Computed values

formula  space group  theory  remark  mixing energy relative to SnHg3S4 and SnZn3S4 in the P-43m structure [meV atom⁻¹]
SnZn2HgS4  P-42m  DFT-LDA  doubtful: the cell and its end members may not have kept one structure  -8.881
SnZnHg2S4  P-42m  HISS+SOC  doubtful: the cell and its end members may not have kept one structure  -5.096